| compound | case | functional | average Ca–O bond distance for coordinated phosphoryl groups [angstrom] | mean Ca–O(water) bond distance [angstrom] | number of solute–H···OH₂ hydrogen bonds to the outer waters | number of hydrogen bonds accepted from outer-sphere water molecules |
|---|---|---|---|---|---|---|
| aqueous [Ca(C2H6O7P2)(H2O)5] | capped trigonal prismatic, singlet, ligand bound by 2 phosphoryl O, protonated at alcohol O and phosphoryl O ×2; ligand, in any protonation state: 1-hydroxyethane-1,1-diphosphonate | B3LYP-D4/C-PCM with 12 explicit outer waters | 2.315 | 2.478 | 8 | 9 |